Computed values

monoclinic zirconium dioxide, gold on the zirconium site by G0W0@r²SCAN + r²SCAN relaxation energies (remark: spin-orbit coupling matters here, and is left out; less sure for a partly filled d or f shell; the host's gap may be too narrow; not converged with the cell's size; not checked against measurements) → transition level (-1/+1) above E$_{v}$ 1.26 eV